We ran HSE06 with spin–orbit coupling on mobile holes (h⁺) in α-GeTe in R3m and found that its thermoelectric power at 600 K and a carrier density of 1e+18 cm⁻³ is 542 uV/K, its thermoelectric power at 600 K and a carrier density of 1e+19 cm⁻³ is 369 uV/K, its thermoelectric power at 600 K and a carrier density of 1e+20 cm⁻³ is 188 uV/K and its thermoelectric power at 600 K and a carrier density of 1e+21 cm⁻³ is 67 uV/K.

We ran r2SCAN and r2SCAN+rVV10 on Ba₄Bi₂S in I4/mmm (remark: has imaginary modes) and found that its ε_∞ is 9.22, its RI is 3.04, its n_max − n_min is 0.147, its below-gap reflectance is 0.254, its α_e is 54.2 Å³ per formula unit and its largest ω_LO among the polar modes is 293 1/cm.

When Zn₃Al₂Te₆ in R3 is calculated with r2SCAN and r2SCAN+rVV10, the ordinary refractive index is 2.703 and the refractive index n_c (E ∥ c) is 2.744.

When Cu₂ZrTe₃ in C2/m is calculated with r2SCAN+rVV10, the enthalpy of formation is -0.6 eV/atom.

We ran DFT-r2SCAN on KInF₄ in Pnma and found that its F rms displacement from equilibrium along a, ⟨u_a²⟩^(1/2), at 298 K is 0.160 Å, its rms displacement of F along the b axis at 298 K is 0.135 Å and its 298 K rms displacement ⟨u_c²⟩^(1/2) of fluorine atoms is 0.149 Å.

When Mn2ZrSnO6 in R3 is calculated with r2SCAN+U, the average on-site force constant of Mn is 136 N/m, the average on-site force constant of Zr is 334 N/m, the average on-site force constant of Sn is 407 N/m and the average on-site force constant of O is 186 N/m.

We ran r2SCAN with spin–orbit coupling on Ba₂PtO₃ in Immm (remark: The undoped crystal's own electrons and holes change the coefficient by 10 μV/K or more up to 10¹⁸ per cm³ at 300 K, up to 10²⁰ at 600 K and up to 10²⁰ at 900 K, and the second set's often at heavier doping and lower temperature too. Those values, of which some even have their sign reversed, hang on the gap, and on giving electrons and holes the same relaxation time. r2SCAN usually makes a gap too narrow. HSE06 gives these bands a gap of 1.71 eV) and found that its intrinsic σ/τ at 300 K is 0.0041 ×10¹⁸ per Ω m s, its intrinsic σ/τ at 600 K is 0.50 ×10¹⁸ per Ω m s and its intrinsic σ/τ at 900 K is 3.0 ×10¹⁸ per Ω m s.

When Fe₂PdO₅ in C2/c is calculated with r2SCAN+U, the one-dimensional r.m.s. amplitude of vibration of iron atoms at 0 K is 0.039 Å, the one-dimensional r.m.s. amplitude of vibration of palladium atoms at 0 K is 0.029 Å and the one-dimensional r.m.s. amplitude of vibration of oxygen atoms at 0 K is 0.054 Å.

When Ba₂SiSe₅ in Cm is calculated with r2SCAN and r2SCAN+rVV10 (remark: signs depend on the cell's orientation), the electrooptic constant r33 is -9.80 pm/V, the electrooptic constant r11 is 4.81 pm/V, the electrooptic constant r21 is 4.00 pm/V, the electrooptic constant r62 is 3.85 pm/V, the electrooptic constant r13 is 2.47 pm/V and the electrooptic constant r42 is -2.06 pm/V.

We ran r2SCAN+U on U(PO₄)Cl in Cmcm and found that its atomic volume is 16 A^3/atom.

We ran DFT-r2SCAN on AlB2-type HfB₂ in P6/mmm and found that its S11 + S12 at 0 K is 1.65 1/TPa, its elastic compliance S13 at 0 K is -0.44 1/TPa and its elastic compliance S33 at 0 K is 2.46 1/TPa.

We ran DFT-r2SCAN on Rb2Tl2PdO6 in C2/m and found that its mass-specific isochoric heat capacity at 298 K is 0.294 kJ/(kg K).

When Li₂ZnGeS₄ in Pc (600 K) is calculated with DFT-r2SCAN, the 100 × F_cubic/F_harmonic at classical thermal displacements is 28, the four-phonon share of heat-carrying phonon scattering in per cent is 18 and the tunnelling contribution as a percentage of thermal conductivity is 7.

We ran DFT-r2SCAN on CuSeO4 in P21/m and found that its Cu-projected mean phonon frequency is 190 1/cm, its Se-projected mean phonon frequency is 332 1/cm and its O-projected mean phonon frequency is 451 1/cm.

When CsPt₂Se₃ in R3̄m is calculated with r2SCAN+rVV10, the maximum phonon frequency is 232 1/cm, the highest LO phonon frequency at Γ is 232 1/cm, the DOS-weighted average phonon frequency ω_av is 140 1/cm, the Debye temperature from the mean lattice vibrational frequency is 268 K, the largest frequency gap in the phonon band structure is 11 1/cm and the vibrational zero-point energy is 26.0 meV per atom.

When CaHPO₄·2H₂O in Cc is calculated with r2SCAN+rVV10, the computed minimum direct energy gap is 6.17 eV.